Na<sub>2</sub>PS<sub>3</sub>(110) surface (C2/m), 5.6 Å film / HSE06@PBE / IP: 5.7 eV